Calculated properties

near-interface O vacancy with 2 incorporated F atoms in an amorphous Al₂O₃/bixbyite In₂O₃(001) stack, distance from interface 1 into the amorphous Al₂O₃: 1.9 Å; HSE06 (remark: one site in one model; shallow levels aren't counted); stable charge across the gap of bixbyite In2O3: 0.00 e